DFT results

LiNa2CuO2 (I4/mmm) | AM05 (remark: doubtful) | hole mass (harmonic mean over directions) 2.551 m_e
CuCdGaTe3 (Cm) | r2SCAN meta-GGA | hole mass (harmonic mean over directions) 0.153 m_e | shear modulus (Hill average) 21.47 GPa | Young's modulus (Hill average) 56.14 GPa | Poisson's ratio (Hill average) 0.307 | longitudinal speed of sound in a polycrystal 3.637 km/s
Pb3Bi2Te6 (R-3m) | DFT-LDA | hole mass (harmonic mean over directions) 0.075 m_e | shear modulus (Hill average) 27.43 GPa | Young's modulus (Hill average) 68.13 GPa | elastic constant C11 84.62 GPa | elastic constant C12 20.82 GPa
Ba2CaB2O6 (R-3m) | r2SCAN meta-GGA | hole mass (harmonic mean over directions) 1.603 m_e
Rb2AuCuSe2 (C2/m) | DFT (PBEsol) | hole mass (harmonic mean over directions) 0.381 m_e | shear modulus (Hill average) 6.87 GPa | Young's modulus (Hill average) 18.11 GPa | Poisson's ratio (Hill average) 0.318 | longitudinal speed of sound in a polycrystal 2.297 km/s
Zr2Co2BiSb (P-4m2), 1 + 1 superlattice | PBEsol+U (remark: doubtful) | hole mass (harmonic mean over directions) 0.481 m_e
dipotassium sodium hexafluoroaluminate (Fm-3m) | DFT (PBEsol) (remark: doubtful) | hole mass (harmonic mean over directions) 3.519 m_e
Li6S2Se (I4/mmm) | r2SCAN meta-GGA | hole mass (harmonic mean over directions) 0.749 m_e
ordered Hf0.25Zr0.75O2 (Pm) | r²SCAN+D3(BJ) | hole mass (harmonic mean over directions) 1.176 m_e
Ba3SSe2 (Immm) | DFT-LDA | hole mass (harmonic mean over directions) 0.464 m_e
ordered Ga0.5In0.5S (R3m) | r2SCAN meta-GGA | hole mass (harmonic mean over directions) 0.346 m_e
BaYBS4 (C2/m) | DFT (PBEsol) (remark: doubtful) | hole mass (harmonic mean over directions) 0.850 m_e
BeGePAs (I2_12_12_1) | DFT (PBEsol) | hole mass (harmonic mean over directions) 0.215 m_e | shear modulus (Hill average) 58.90 GPa | Young's modulus (Hill average) 142.7 GPa | Poisson's ratio (Hill average) 0.211 | longitudinal speed of sound in a polycrystal 6.167 km/s
As5P3 (P1) | vdW-DF2 | hole mass (harmonic mean over directions) 0.374 m_e | energy of mixing from P and As in the Cmce structure 36.78 meV/atom
CsYIn2Br6 (R3) | DFT (PBEsol) | hole mass (harmonic mean over directions) 0.844 m_e | shear modulus (Hill average) 1.96 GPa | Young's modulus (Hill average) 5.59 GPa | elastic constant C11 17.66 GPa | elastic constant C12 15.94 GPa | elastic constant C13 10.40 GPa
Ca4Zr3PbO12 (Im-3m) | BEEF-vdW | hole mass (harmonic mean over directions) 1.377 m_e | shear modulus (Hill average) 73.55 GPa | Young's modulus (Hill average) 188.4 GPa | elastic constant C11 285.2 GPa | elastic constant C12 71.94 GPa